## AlAg2BTe4 (No. 82)
DD-r2SCANH results
calculated band gap: 2.18 eV

## Ag5Ti (No. 123), on the lattice of ZrAg5
SCAN results
calculated band gap: 0.00 eV

## Ga3AlPAs3 (R3m), at 4 GPa
DFT-HSE06 results
calculated band gap: 1.99 eV

## GePbCSn (No. 115)
DFT-r2SCAN results
calculated band gap: 0.00 eV